formula & space group & method & bulk modulus [GPa] \\
\hline
Pd$_{12}$Au$_3$Zn & P4/mmm & r²SCAN & 175 \\
C$_5$H$_7$N$_3$O$_2$ & P$\bar{1}$ & r2SCAN+rVV10 & 17 \\
V$_4$Mn$_3$Ru & Pmmm & r²SCAN & 112 \\
CaPd$_4$Sn$_2$ & I4/mcm & r²SCAN & 115 \\
Sb$_3$AsS$_6$ & Pmc2$_1$ & r2SCAN+rVV10 & 28 \\
Er$_2$Mg$_2$Ru & I4/mmm & r²SCAN & 58 \\
BaMg$_2$InSi & I4mm & r²SCAN & 44 \\